DFT results

When the reaction SiH2I* → SiHI* + H* on Si-terminated MnP-type RhSi(011) (axes b < a < c) is calculated with rev-vdW-DF2 (remark: this method missed its lab check), the E_TS − E_IS, with the adsorbed reactant as initial state is 0.39 eV. We ran DD-r2SCAN on Rh on Si's site in diamond cubic Si [Fd-3m] (net spin 1 μB at charge 0 and 0 μB at charge -1) (remark: from an extrapolated curve; such barriers missed their lab check, and real ones can be far lower) and found that its classical electron capture barrier at charge 0 from the configuration coordinate diagram is 0.01 eV. When an unsupported 8-cation-layer (101) slab cleaved from ferroelectric o-HfO₂ (Pca21) (ε_biaxial = +3%, bare slab, polar axis ∥ [001]) is calculated with r2SCAN+rVV10 (remark: not checked against measurements; it may have no barrier to the lower form; only metastable), the effective coordination number (ECoN) of cation layer 1 from the positive polar face is 4.8, the effective coordination number (ECoN) of cation layer 2 from the positive polar face is 6.3, the effective coordination number (ECoN) of cation layer 3 from the positive polar face is 6.5, the effective coordination number (ECoN) of cation layer 4 from the positive polar face is 6.3, the effective coordination number (ECoN) of cation layer 5 from the positive polar face is 6.3 and the effective coordination number (ECoN) of cation layer 6 from the positive polar face is 6.9. When the dissociative (e,2e) reaction of gas-phase RuHCl leading to neutral RuCl and the H⁺ ion is calculated with PBE0-D3(BJ)//ωB97X-D3(BJ) (remark: not checked against measurements; a ground state's spin is unsure), the reaction threshold energy from thermochemistry at 0 K is 15.99 eV. When F on O's site next to a vacancy of Ga in beta-Ga2O3 [C2/m] (charge -1, spin 1/2, on the Ga site with 4 O at a mean 1.84 Å and the O site with 3 Ga at a mean 1.91 Å, about Cs symmetry, nucleus: O with 4 Ga at 1.88 to 2.10 Å, 2.73 Å from the atom with the most spin, mean of 2 alike) is calculated with r2SCAN on HSE06 geometries, the oxygen-17 quadrupole coupling constant (QCC) is -2.15 MHz and the net spin within the atom's Voronoi cell is 0.030 electrons. When polar orthorhombic (Pca21) HfO2 with Ba on 3.12% of the cation sites and compensating vacancies on 1.56% of the O sites (stress-free, one quasi-random Hf31BaO63 cell, uniform polarization reversal with the polar and spacer layers swapping roles) is calculated with HSE06 on r2SCAN+rVV10 geometries (remark: not checked against measurements; may be too low, as this method's own top may lie elsewhere; another path to the same state is lower), the energy barrier to polarisation reversal, ΔE_b is 56.1 meV per formula unit. When CH₃C(O)CC(CH₃)O on Ir(211) is calculated with rev-vdW-DF2, the net Bader charge of the adsorbate is -0.58 e, the ΔΦ_ads at an area of 1.09 nm² per adsorbate is -1.07 eV and the wavenumber of the stiffest harmonic adsorbate mode is 3059 1/cm. When B at the S position in zinc-blende cadmium sulphide is calculated with DFT-HSE06 (remark: a further charge may be stable), the most positive thermodynamically stable charge state is 3 e and the lowest stable charge state is -1 e. We ran HSE06 on r2SCAN geometries on an O atom (bonded to 2 In and 1 Ga; 2.66 Å from the defect) at interstitial H (charge -1; as a hydroxyl; nearest metals Ga at 2.4 Å, In at 2.5 Å, Zn at 2.7 Å, In at 2.9 Å and In at 3.0 Å) in low-density non-crystalline InGaZnO₄ (mass density 4.75 g/cm³) (remark: such values missed their lab check; a learned potential made the glass; metals trap two of the electrons, and in HSE06 such forms are almost never as stable as charge +1) and found that its C_Q (e²qQ/h) of ¹⁷O is 5.35 MHz. We ran r2SCAN+rVV10 on orthorhombic Pca2_1 HfO₂ with Gd and Ti on 6.25% and 3.12% of the cation sites and compensating V_O on 1.56% of the O sites (mechanically free, single SQS configuration Hf₂₉Gd₂TiO₆₃, uniform polarization flip, spacer layers turn polar and polar layers turn into spacers) (remark: this method missed its lab check; another path to the same state is lower; real films switch at far lower fields) and found that its intrinsic switching field from the maximum slope of the energy path, forward is 14.8 MV/cm and its backward-switching intrinsic E_c, from the steepest gradient of the energy–polarization path is 13.7 MV/cm. We ran DFT-HSE06 on polar orthorhombic Hf₀.₅Zr₀.₅O₂ (space group Pca2_1) with 3.12% of the cations replaced by Y and 1.56% of the anions replaced by H (at zero stress, single quasirandom Zr₁₆Hf₁₅YO₆₃H supercell without domain walls, tensor axes: 1 long axis, 3 along P (P = 0 in fluorite)) (remark: not checked against measurements) and found that its piezoelectric stress coefficient e33 is -1.29 C m⁻², its piezoelectric stress coefficient e31 is -1.82 C m⁻², its piezoelectric stress coefficient e32 is -1.54 C m⁻², its piezoelectric stress coefficient e15 is -0.29 C m⁻² and its piezoelectric stress coefficient e24 is 0.57 C m⁻². When a Si atom (in C3H9Si; bonded to 3 C, and to O of the surface) of reacted SiMe3Cl (split into C3H9Si (on O) and Cl (with no bond to the surface)) on Al₂O₃ (amorphous, 7.2 surface OH per nm²) (adsorbate coverage of 0.90 per nm²) is calculated with HSE06 ΔSCF on r2SCAN+rVV10 geometries (remark: its lab check passed, but had no case like this; one small patch, and a learned potential made the glass; the surface is metastable, as it has a lower form; other products may be lower), the Si 2p3/2 core-level binding energy (CLBE, from the surface's pre-adsorption vacuum level, aligned to one measured peak) is 105.70 eV. When gaseous HfBr4 (10 Pa in a N₂ background of 100 Pa) is calculated with ωB97M(2)//PBE0-D3(BJ) (remark: not checked against measurements), the equilibrium monomer fraction at 100 °C (log10, fraction of formula units) is 0.0, the equilibrium monomer fraction at 200 °C (log10, fraction of formula units) is 0.0, the equilibrium monomer fraction at 300 °C (log10, fraction of formula units) is 0.0 and the equilibrium monomer fraction at 400 °C (log10, fraction of formula units) is 0.0. When interstitial C near the interface of SiO2 on the polar faces of 4H-SiC (0.7 Å into the 4H-SiC from interface 2, the C face, (000-1), of 4H-SiC against SiO2, bonded to 1 C + 3 Si at charge +2, bonded to 1 C + 1 H + 2 Si at charge -2) is calculated with DFT-HSE06 (remark: one site in one model; this method missed its lab check), the effective U for charge state +1 is 0.65 eV. When the reaction NO* → N* + O* on Mo(110) precovered with 10.7 O per nm² (1.12 nm² cell) is calculated with optB88-vdW//rev-vdW-DF2 (remark: the same calculation in rev-vdW-DF2 missed its lab check on clean surfaces' barriers; the layer has a lower arrangement that the search missed; the barrier may be too high, as the path starts above the reactants' lowest state; the layer rearranges into a higher form than its reference, and a lower one may exist; no saddle was found on the path; the clean surface's value is doubtful), the difference in the proposed energy profile's maximum, precovered minus clean surface, with the gas phase as energy zero is 1.13 eV. When EtSH adsorbed on amorphous SiO2 with 4.1 Si-CH3 per nm² (coverage 0.69 × 10¹⁴ cm⁻², molecular state) is calculated with r2SCAN+rVV10 (remark: not checked against measurements; one small patch, and a learned potential made the glass), the E_ads (negative for stable adsorption) is -0.51 eV.